DFT results

When monoclinic PtCo3Pd4Fe (No. 8) is calculated with r²SCAN (remark: doubtful: it includes the strain energy of another functional's geometry), the enthalpy of mixing ΔH_mix from the C2/m end members FePd4Pt4 and FePd4Co4 is -15.89 meV atom⁻¹.